Calculated properties

When Hf–N bond breaking by HF(aq) aided by H3O⁺(aq) at an oxidized hafnium nitride surface (cluster model: Hf(OH)3-NHHf(OH)3) (pathway with the new ligand coordinating to the metal first, 3 additional explicit waters, preformed etchant complex at 1 mol/L) is calculated with PBE0-D3(BJ)/SMD//B3LYP-D4 (remark: this method missed its lab check; the metal has fewer neighbors than in many solids, so may react far more easily than its film; the metal may hold too few waters; ωB97M-V's barriers on metals are below measured ones; forms with a further bridge, which can be much lower, were left out), the log10 of the Eyring rate per bond in s⁻¹ (25 °C, 1 mol/L of preassociated etchant) is 1.5.
We ran r2SCAN-D4/SMD//B3LYP-D4 on the aqueous reaction Si(NHSiH3)(OH)2-NHSiH3 + H2PO4⁻ (Si–N scission, SiN_x cluster model) (plus 3 explicit H2O, etchant conc. 1 M, proceeding associatively) (remark: this method missed its lab check; the change with temperature is unreliable; ωB97M-V's Si-N barriers are far below those from measured etch rates) and found that its log10 of the Eyring rate per bond in s⁻¹ (80 °C, 1 mol/L of etchant) is 3.6 and its log10 of the Eyring rate per bond in s⁻¹ (160 °C, 1 mol/L of etchant) is 3.3.
We ran ωB97M-V/C-PCM//B3LYP-D4 on the aqueous-phase hydrolysis of the Ta-O linkage by water in the TaO(OH)2-OTaO(OH)2 cluster representing Ta2O5 (no extra explicit waters, [etchant] = 1 mol/L, by hydrolysis) (remark: this method missed its lab check; the change with temperature is unreliable; the metal has fewer neighbors than in many solids, so may react far more easily than its film; the metal may hold too few waters; ωB97M-V's barriers on metals are below measured ones; forms with a further bridge, which can be much lower, were left out) and found that its log10 of the Eyring rate per bond in s⁻¹ (80 °C, in pure water) is 4.6 and its log10 of the Eyring rate per bond in s⁻¹ (160 °C, in pure water) is 6.1.
We ran ωB97M-V/C-PCM//B3LYP-D4 on Si–Ge bond cleavage in SiH(GeH3)(OH)-GeH3 (SiGe cluster model) by OH⁻ and N(CH3)4⁺ in aqueous solution (3 more waters included explicitly, 1 mol dm⁻³ etchant with its components already associated, proceeds associatively) (remark: this method missed its lab check; the change with temperature is unreliable; ωB97M-V's barriers for Ge and SiGe are far above those from measured etch rates) and found that its log10 of the Eyring rate per bond in s⁻¹ (80 °C, 1 mol/L of preassociated etchant) is 5.5.
When aqueous-phase Ge–H bond scission in GeH3-H by water (aided by NH3) (1 M etchant, +3 explicit H2O, direct reaction, no adduct formed) is calculated with r2SCAN-D4/SMD//B3LYP-D4 (remark: this method missed its lab check; the change with temperature is unreliable; ωB97M-V's barriers for Ge and SiGe are far above those from measured etch rates), the log10 of the Eyring rate per bond in s⁻¹ (80 °C, 1 mol/L of etchant) is -7.2.
We ran r2SCAN-D4/SMD//B3LYP-D4 on the aqueous cleavage of the B-O bond of B(OH)2-OSi(OH)3 (a cluster model of borosilicate glass) by HF2⁻ (no further explicit waters, etchant at 1 mol/L, associative path) (remark: this method missed its lab check; the change with temperature is unreliable; with so few waters the barrier may be far off) and found that its log10 of the Eyring rate per bond in s⁻¹ (80 °C, 1 mol/L of etchant) is 4.4.
When Si-O scission by HF2⁻(aq) in Si(C2H5)(CH3)2-OSiH3 (silylated oxide/low-k cluster model) (plus 3 explicit H2O, etchant conc. 1 M, proceeding associatively) is calculated with LC-ωPBE-D3(BJ)/SMD//B3LYP-D4 (remark: this method missed its lab check; the change with temperature is unreliable), the log10 of the Eyring rate per bond in s⁻¹ (80 °C, 1 mol/L of etchant) is -2.8.
We ran LC-ωPBE-D3(BJ)/SMD//B3LYP-D4 on the aqueous oxidation of the Si-H bond of Si-H on the dimer of a nine-atom cage cut from Si(100) and capped with H (a cluster model of silicon) by H2O2 with NH3 (3 further explicit waters, etchant at 1 mol/L, its parts already together, multistep oxidation) (remark: this method missed its lab check; the change with temperature is unreliable) and found that its log10 of the Eyring rate per bond in s⁻¹ (80 °C, 1 mol/L of preassociated etchant) is -9.6.
When Si–H bond breaking in the silicon cluster model Si(SiH3)F2–H by the F⁻ anion and NH4⁺ cation in aqueous solution (3 more waters included explicitly, 1 mol dm⁻³ etchant with its components already associated, proceeds associatively) is calculated with ωB97M-V/C-PCM//B3LYP-D4 (remark: this method missed its lab check; the change with temperature is unreliable), the log10 of the Eyring rate per bond in s⁻¹ (80 °C, 1 mol/L of preassociated etchant) is -1.3.
We ran DLPNO-CCSD(T)/CBS//B3LYP-D4 plus ωB97M-V/SMD solvation on Si–Si bond rupture in aqueous medium with F⁻ as the etching species (silicon represented by the cluster SiH(SiH3)2–SiH3) (plus 3 explicit H2O, etchant conc. 1 M, proceeding associatively) (remark: this method missed its lab check; the change with temperature is unreliable) and found that its log10 of the Eyring rate per bond in s⁻¹ (80 °C, 1 mol/L of etchant) is -7.3.
When Ge–Ge oxidation by HOCl(aq) in the GeH2(GeH3)-GeH3 cluster model of Ge (one-step oxidation pathway at c_etchant = 1 M, model with 3 additional explicit H₂O) is calculated with LC-ωPBE-D3(BJ)/SMD//B3LYP-D4 (remark: this method missed its lab check; B3LYP-D4 and ωB97M-V disagree, so the saddle may be misplaced; only the oxidant's O transfer was searched, and its Cl transfer may be much faster; ωB97M-V's barriers for Ge and SiGe are far above those from measured etch rates), the log10 of the Eyring rate per bond in s⁻¹ (25 °C, 1 mol/L of etchant) is -17.2.
When the aqueous cleavage of the Si-N bond of Si(CH2SiH3)(OH)2-NHSiH3 (a cluster model of SiCN) by HF with HCl (3 further explicit waters, etchant at 1 mol/L, its parts already together, associative path) is calculated with ωB97M-V/C-PCM//B3LYP-D4 (remark: this method missed its lab check; the change with temperature is unreliable; ωB97M-V's Si-N barriers are far below those from measured etch rates), the log10 of the Eyring rate per bond in s⁻¹ (80 °C, 1 mol/L of preassociated etchant) is 8.8.
We ran PBE0-D3(BJ)/SMD//B3LYP-D4 on the aqueous cleavage of the Si-O bond of Si(OH)2-O in the ring Si(OH)2O(SiH2O)4 (a cluster model of SiO2) by OH⁻ with N(CH3)4⁺ (3 more waters included explicitly, 1 mol dm⁻³ etchant with its components already associated, proceeds associatively) (remark: this method missed its lab check; the change with temperature is unreliable) and found that its log10 of the Eyring rate per bond in s⁻¹ (80 °C, 1 mol/L of preassociated etchant) is 2.1.
We ran PBE0-D3(BJ)/SMD//B3LYP-D4 on the wet-etch step in which aqueous HF cleaves the Si-H bond on silicon (modeled as the cluster SiH(SiH3)2-H) (plus 6 explicit H2O, etchant conc. 1 M, proceeding associatively) (remark: this method missed its lab check; the change with temperature is unreliable) and found that its log10 of the Eyring rate per bond in s⁻¹ (80 °C, 1 mol/L of etchant) is -0.4.
We ran LC-ωPBE-D3(BJ)/SMD//B3LYP-D4 on the aqueous cleavage of the Si-O bond of Si(CH3)2-O in the ring Si(CH3)2O(SiH2O) (a cluster model of a low-k organosilicate) by F⁻ (plus 3 explicit H2O, etchant conc. 1 M, proceeding associatively) (remark: this method missed its lab check; the change with temperature is unreliable) and found that its log10 of the Eyring rate per bond in s⁻¹ (80 °C, 1 mol/L of etchant) is 5.4.
When the Si–Ge oxidation reaction between HO2⁻ and the SiH2(GeH3)–GeH3 molecular cluster model of SiGe in aqueous solution (multistep oxidation in 1 M etchant with 6 extra explicit solvent waters) is calculated with PBE0-D3(BJ)/SMD//B3LYP-D4 (remark: this method missed its lab check; the change with temperature is unreliable; ωB97M-V's barriers for Ge and SiGe are far above those from measured etch rates), the log10 of the Eyring rate per bond in s⁻¹ (80 °C, 1 mol/L of etchant) is 3.7.